We ran DFT (r2SCAN) on the (120) surface of CaGeO3 perovskite [Pnma] and found that its surface energy is 1.1 J/m2.

When the (110) surface of AgAuZn2 [Fm-3m] is calculated with DFT (r2SCAN), the surface energy is 0.9 J/m2.

When a (010)-oriented LaBa2As2Cl surface [Pmmn] is calculated with DFT (r2SCAN), the surface energy is 0.4 J/m2.

We ran r2SCAN+rVV10 on the (001) surface of In2GeO2N2 [Imma] (remark: may be polar) and found that its surface energy is 1.8 J/m2.